Simulation summary

Q: What does PET-MAD, on structures that it relaxed and DFT didn't give for perovskite-type CeRh3B(100) (remark: on the CeRh side of (100), next to Ce and Rh)?
A: The N2 dissociation barrier starting from the gas-phase molecule, with energies and relaxed structures from a machine-learned interatomic potential is 1.31 eV, the N2 dissociation barrier from the adsorbed state, with energies and relaxed structures from a machine-learned interatomic potential is 2.34 eV, the transition-state energy ETS for dissociative adsorption of N2 (ML force field for both relaxation and energies) is 1.31 eV and the machine-learned force field (MLFF) energy of side-by-side N2 dissociation products at MLFF-optimized geometries is 0.84 eV.

Q: What does PET-MAD, on structures that it relaxed and DFT didn't give for La6Nd4Ir23(201) (space group C2/m, No. 12) (remark: on (201), next to Ir, La and Nd)?
A: The N2 dissociation barrier starting from the gas-phase molecule, with energies and relaxed structures from a machine-learned interatomic potential is 0.10 eV, the N2 dissociation barrier from the adsorbed state, with energies and relaxed structures from a machine-learned interatomic potential is 1.28 eV, the transition-state energy ETS for dissociative adsorption of N2 (ML force field for both relaxation and energies) is 0.10 eV and the machine-learned force field (MLFF) energy of side-by-side N2 dissociation products at MLFF-optimized geometries is -0.57 eV.

Task: estimate the PET-MAD, on structures that it relaxed and DFT didn't result for the (211) surface of YRu4Ge2 (space group P42/mnm) (remark: on (211), next to Ru and Y).
Answer: N2 dissociation barrier starting from the gas-phase molecule, with energies and relaxed structures from a machine-learned interatomic potential 0.13 eV, N2 dissociation barrier from the adsorbed state, with energies and relaxed structures from a machine-learned interatomic potential 1.21 eV, transition-state energy ETS for dissociative adsorption of N2 (ML force field for both relaxation and energies) 0.13 eV and machine-learned force field (MLFF) energy of side-by-side N2 dissociation products at MLFF-optimized geometries -1.84 eV